Calculated properties

hexagonal SrZnOTe (P63mc) by SevenNet-0 (machine-learned potential) => volume 24.2 Å³/atom
tetragonal CuTi2Te4 (I41/amd), Ag dopant on a Cu site, substituted fraction x = 1/4 by r²SCAN => density of states N(E) averaged over approximately E_F ± 0.4 eV 0.514 states/eV per atom, spin polarization near the Fermi level 72.50 %, total spin moment per cell 4.132 μB, maximum site-projected spin moment 0.622 μB
monoclinic CuIn2S2Se2 (C2), neutral antisite Se on the Cu sublattice, 35-atom supercell by r2SCAN+D3(BJ)-ATM => density of states N(E) averaged over approximately E_F ± 0.4 eV 0.506 states/eV per atom
orthorhombic Sr2Pd5Au5 (Pmmm) by HSE06 => density of states N(E) averaged over approximately E_F ± 0.4 eV 0.253 states/eV per atom